First-principles data

gas-phase ligand exchange Ti(N(CH3)2)4 + Al(CH3)2Cl → Ti(N(CH3)2)3Cl + Al(N(CH3)2)(CH3)2 | r²SCAN-D4//ωB97X-D3(BJ) (remark: not checked against measurements; the saddle lies below the separated products; a lower saddle may exist) | activation enthalpy at 298 K relative to the separated reactants on the singlet surface: -78.2 kJ mol⁻¹
amorphous InGaZnO4 with 6.9 OH per nm², B atom (in BCl; bonded to Cl, and to 2 O of the surface) of the adsorbed product of the step O-H* + O-BCl2* → (O)2BCl* + HCl (earlier: BCl3 binds at O-H and loses Cl as HCl), coverage 0.86 per nm² | HSE06 ΔSCF on r²SCAN+rVV10 geometries (remark: not checked against measurements; one small patch, and a learned potential made the glass; the surface is metastable, as it has a lower form; the product may have lower forms) | ΔEB(B 1s) relative to B bound to 3 Cl in BCl₃(g): -3.27 eV
alpha-Al₂O₃ [#167], interstitial molybdenum atom (Moᵢ), net spin 3 μB at charge +3 and 2 μB at charge +2 | HISS (remark: the same atoms are lower as another defect; such values missed their lab check) | Eem for electron capture at q = +3 (vertical, if radiative): 4.39 eV | vertical optical ionization energy, electron to the conduction band, initial charge state +2: 7.30 eV | vertical emission energy for radiative hole capture at charge state +2: 2.15 eV | E_opt (vertical), hole photoionization to the valence band from charge +3: 5.05 eV
fluorine-terminated m-ZrO₂(1̄11) with a F surface density of 18.0 nm⁻², reaction Zr(acac)2* + F* + Sn(acac)2(g) → Zr(acac)3* + SnF(acac)(g) at a top Zr atom (originally bonded to 6 F; already out on the surface, 6.4 Å from its lattice site), in a rebuilt form of the surface, 1.33 nm² cell | ωB97M-V//r²SCAN+rVV10 (remark: not checked against measurements; crowded by its periodic images; the surface has many rebuilt forms, and lower ones may exist; the surface is metastable, as it has a lower form) | ΔE_rxn for the ligand-uptake step: -0.32 eV
F_O defect in a-Ga-Zn-O (Ga/Zn = 1/5), at an O site originally bonded to Zn at 1.89 Å, Zn at 1.94 Å, Zn at 1.96 Å, Zn at 2.19 Å | HISS (remark: a learned potential made the glass; not checked against measurements; one site in one model) | Fermi level, counted upwards from the conduction band minimum, at which the ion takes two electrons and parts into a neutral O vacancy and a distant ion (charge +1): -0.29 eV
TaB₂ [#191], lithium diffusion via vacancies, on Ta's site, paired with a vacancy of Ta | r²SCAN | q_Bader(Li) at the transition state: 0.85 e | m_Li at the TS: 0 μ_B | defect relaxation volume in the saddle-point configuration: -0.5 Å3 | shortest Li–B separation in the transition-state geometry: 2.16 angstrom | shortest Li–Ta separation in the transition-state geometry: 2.50 angstrom
reaction [Ba(H₂O)₉]²⁺ + C₂H₃O₂⁻ ⇌ [Ba(C₂H₃O₂)(H₂O)₈]⁺ + H₂O in aqueous solution, ligand, in any protonation state: acetate | ωB97M-V/C-PCM//B3LYP-D4 with no outer waters (remark: the same calculation in ωB97M-V/SMD missed its lab check) | binding constant expressed as log10 K at 25 °C: 5.8
Ge(100)-(2×1) with one OH and one H coadsorbed on each dimer in a non-alternating arrangement along the row, surface Ge atom (bonded to 3 Ge, and to Cl of the adsorbate; 1.7 Å below the adsorbate-free surface's top heavy atom) beside reacted HCl (split into Cl (on Ge) and H2O (with OH from the slab, with no bond to the surface)), coverage 0.78 per nm² | HSE06 ΔSCF on r²SCAN+rVV10 geometries (remark: a 3p hole stands in for the 3d one; other products may be lower) | EB(Ge 3d5/2) (adsorbate-free surface E_vac = 0, calibrated to one experimental line): 34.63 eV | Ge 3d5/2 BE shift from the substrate signal: 0.67 eV